DFT results

[DFT (PBEsol)] Mo2WFe3Ge2 [Pmm2]: density of states within about 0.4 eV of the Fermi energy = 0.896 states/eV per atom, spin polarization near the Fermi level = -25.97 %, maximum spin magnetic moment on a single atom = 2.220 Bohr magnetons
[PBE+SOC] GaAl [R-3m], Sn substituting for Ga, 25% Sn (remark: doubtful: the k-mesh, or the interpolation on it, may be too coarse): density of states within about 0.4 eV of the Fermi energy = 0.406 states/eV per atom
[DFT (PBE)] orthorhombic platinum palladium silicide Pt₃PdSi₂ [C222, no. 21]: density of states within about 0.4 eV of the Fermi energy = 0.308 states/eV per atom
[DFT (PBEsol)] FeB-type zirconium monosilicide, substitutional Al on the Si site (AlSi), 25% Al-doped, under -1.6% (001) epitaxial strain: density of states within about 0.4 eV of the Fermi energy = 0.376 states/eV per atom
[DFT (r2SCAN)] monoclinic hafnium zirconium titanium nitride Hf₂ZrTi₂N₅ [C2/m, no. 12]: density of states within about 0.4 eV of the Fermi energy = 0.377 states/eV per atom
[DFT (r2SCAN)] trigonal molybdenum mononitride [P31c, no. 159]: density of states within about 0.4 eV of the Fermi energy = 0.363 states/eV per atom
[DFT-LDA] germanium-IV: density of states within about 0.4 eV of the Fermi energy = 0.191 states/eV per atom
[WC] trigonal Sn₂GeGa₅ [P3m1, no. 156]: density of states within about 0.4 eV of the Fermi energy = 0.442 states/eV per atom
[DFT (PBE)] monoclinic NiFe₃SbAs₇ [Pm, no. 6]: density of states within about 0.4 eV of the Fermi energy = 0.387 states/eV per atom, spin polarization near the Fermi level = 13.60 %, maximum spin magnetic moment on a single atom = 0.581 Bohr magnetons, mixing enthalpy with respect to P2/m Fe₃NiSb₈ and P2/m Fe₃NiAs₈ = 27.96 meV/atom
[DFT (r2SCAN)] L12 Ni₃Pt [Pm-3m, no. 221], substitutional Ag on the Pt site (AgPt), 25% Ag substitution: density of states within about 0.4 eV of the Fermi energy = 1.131 states/eV per atom, spin polarization near the Fermi level = -72.00 %, net spin magnetic moment per cell = 10.52 Bohr magnetons, maximum spin magnetic moment on a single atom = 0.852 Bohr magnetons
[PW91] hexagonal tantalum arsenide [P-6m2, no. 187], biaxially strained by +1.5% in the (0001) plane: density of states within about 0.4 eV of the Fermi energy = 0.207 states/eV per atom
[r²SCAN+rVV10] monoclinic MoZrSeTe₃ [Pm, no. 6]: density of states within about 0.4 eV of the Fermi energy = 0.337 states/eV per atom
[WC] tetragonal Al₁₀AgCuNb₂Ta₂ [I4/mmm, no. 139]: density of states within about 0.4 eV of the Fermi energy = 0.556 states/eV per atom
[DFT (PBE)] hexagonal titanium niobium molybdenum nitride TiNb₂MoN₄ [P-6m2, no. 187], neutral N monovacancy (VN) (next to 3 Mo and 3 Nb), cell size N_atoms = 32: density of states within about 0.4 eV of the Fermi energy = 0.541 states/eV per atom, spin polarization near the Fermi level = -2.99 %, maximum spin magnetic moment on a single atom = 0.160 Bohr magnetons
[DFT (r2SCAN)] Ga3AsSb2 [P3m1] (remark: doubtful): density of states within about 0.4 eV of the Fermi energy = 0.038 states/eV per atom
[SCAN] monoclinic Ge₅Si₂C₅ [Pm, no. 6]: density of states within about 0.4 eV of the Fermi energy = 0.076 states/eV per atom
[DFT (PBEsol)] hexagonal hafnium molybdenum nitride HfMoN₂ [P-6m2, no. 187], substitutional Zr on the Hf site (ZrHf), 11.1% Zr substitution (remark: doubtful: differences from other cells or methods may come from unequal k-meshes, smearings or other settings): density of states within about 0.4 eV of the Fermi energy = 0.542 states/eV per atom
[DFT (r2SCAN)] hexagonal Pt-Sn compound Pt₂Sn₃ [P6₃/mmc, no. 194], neutral H at an interstitial site (Hᵢ), cell size N_atoms = 30: density of states within about 0.4 eV of the Fermi energy = 0.274 states/eV per atom
[PW91] Hf2S [P63/mmc], neutral C interstitial, 24-atom cell: density of states within about 0.4 eV of the Fermi energy = 0.392 states/eV per atom
[DFT (PBEsol)] orthorhombic Ag-Cu-Sn compound AgCu₂Sn [Cmcm, no. 63], neutral Ag-on-Cu antisite defect (AgCu), cell size N_atoms = 32: density of states within about 0.4 eV of the Fermi energy = 0.281 states/eV per atom
[DFT-LDA] monoclinic Ge₃Sb₂Se₆ [Cm, no. 8], substitutional Si on the Sb site (SiSb) (site 1 of 2), on 1 of 6 sublattice sites: density of states within about 0.4 eV of the Fermi energy = 0.155 states/eV per atom
[DFT (PBE)] hexagonal Re-Ru compound ReRu₃ [P6₃/mmc, no. 194]: density of states within about 0.4 eV of the Fermi energy = 0.718 states/eV per atom
[DFT-LDA] monoclinic tantalum vanadium carbide Ta₂VC₃ [C2/m, no. 12]: density of states within about 0.4 eV of the Fermi energy = 0.443 states/eV per atom
[DFT (PBEsol)] S-phase Al₂CuMg, neutral Al monovacancy (VAl), cell size N_atoms = 32: density of states within about 0.4 eV of the Fermi energy = 0.309 states/eV per atom